formula, case, theory, remark, harmonic vibrational frequency (intensity-weighted average) [cm-1], harmonic wavenumber ν̃ of the deuterated analogue (D instead of H) [cm-1]
W(110)-(2×1)-O with O in threefold hollows at half-monolayer coverage, "band of the rock of CH3 bonded to Si (mixed with the antisymmetric Si-C stretch of CH3 bonded to Si; the 3rd highest in wavenumber of 3 such; 3 modes per cell) at the reacting site after the step SiMe3(NMe2) → SiMe3* + NMe2*, 1.1 nm² cell", r²SCAN+rVV10, such values missed their lab check in r2SCAN+rVV10; the product may have lower forms, 675, 531